Calculations on monoclinic Ag₂SiTe₃ (010) in P2₁/c, no. 14 (3.6-Å-thick slab) with optB88-vdW yield an E_vac − E_CBM of 3.9 eV.

With DFT (r2SCAN), we obtain for CrB-type NiB a unit-cell parameter a of 2.917 angstrom, a b-axis length of 7.311 angstrom and a cell length c of 2.963 angstrom. When it is measured, a = 2.93 Å (oC8, on the paper's own axes).

With hybrid DFT (HSE06), we obtain for a Ti_Nb center in tetragonal InPt₆Nb in P4/mmm, no. 123 (site fraction 1/4) an electronic DOS in a window of about ±0.4 eV centered on the Fermi energy of 0.257 states/eV per atom.

Calculations on a S_P center in trigonal In₂PSb in P3m1, no. 156 (site fraction 1/9) with DFT (r2SCAN) yield an electronic DOS in a window of about ±0.4 eV centered on the Fermi energy of 0.128 states/eV per atom.